First-principles data

Ru(0001) slab with H adatoms in threefold fcc sites at full monolayer coverage, C atom (in C12H31MoN4, which has no bond to the surface; bonded to N and 3 C; one of 2 alike) of reacted Mo(NtBu)2(NMe2)2 (turned into C12H31MoN4 (with H from the slab, with no bond to the surface)), surface coverage 0.63 nm⁻² by r²SCAN ΔSCF on r²SCAN+rVV10 geometries (remark: not checked against measurements; other products may be lower) → initial-state part of the C 1s shift (relative to C bonded to N and 3 C in gaseous Mo(NtBu)2(NMe2)2, after adding the adsorbate-free surface's work function) 1.86 eV
hydroxylated anatase TiO2 (001) facet with 4.7 singly coordinated OH groups per nm², C atom (bonded to O and 2 C; one of 2 alike) of intact adsorbed acetylacetone (enol), surface coverage 0.78 nm⁻² by r²SCAN ΔSCF on r²SCAN+rVV10 geometries (remark: not checked against measurements; the real surface's full reconstruction is left out) → initial-state part of the C 1s shift (relative to C bonded to O and 2 C in gaseous Hacac, C-O 1.25 Å, C-C 1.43 to 1.50 Å) 1.46 eV
bare In0.5Ga0.5As(110), C atom (bonded to 3 F and C; one of 2 alike) of intact adsorbed hexafluoroacetylacetone (enol), coverage 0.69 per nm² by r²SCAN ΔSCF on r²SCAN+rVV10 geometries (remark: not checked against measurements; the alloy is an ordered stand-in) → initial-state part of the C 1s shift (relative to C bonded to 3 F and C in gaseous Hhfac, a mean over 2 such atoms) -0.57 eV
hydroxylated bixbyite Y2O3(111) surface with 3.1 bridging OH groups per nm², C atom (in C5HF6O2; bonded to O and 2 C; one of 2 alike) of reacted hexafluoroacetylacetone (enol) (split into C5HF6O2 (on Y) and H (on O)), surface coverage 0.52 nm⁻² by r²SCAN ΔSCF on r²SCAN+rVV10 geometries (remark: not checked against measurements; other products may be lower) → initial-state part of the C 1s shift (relative to C bonded to O and 2 C in gaseous Hhfac, a mean over 2 such atoms) -1.15 eV